{"formula": "AlMe2Cl adsorbed on Si(111), with one F on each top Si atom", "case": "coverage 0.87 per nm², reacted: AlC2H6FCl (with F from the surface, on Si)", "xc": "HSE06-D3//r²SCAN+rVV10", "remark": "not checked against measurements; an idealized termination; counts from the monomer, though the vapour can be largely dimers; other products may be lower", "reactive chemisorption energy, gas-phase reference (negative = exothermic) [eV]": -0.73}
{"formula": "HfCp2Me2 adsorbed on dried amorphous SiO2, with strained, exposed Si and 1.4 free OH per nm²", "case": "coverage 0.69 per nm², reacted: split into HfC11H13 (on O) and CH3 (on Si), 1 Hf-C bond opened", "xc": "ωB97M-V//r²SCAN+rVV10", "remark": "the same calculation in r2SCAN+rVV10 missed its lab check; one small patch, and a learned potential made the glass; the surface is metastable, as it has a lower form; other products may be lower", "reactive chemisorption energy, gas-phase reference (negative = exothermic) [eV]": -4.20}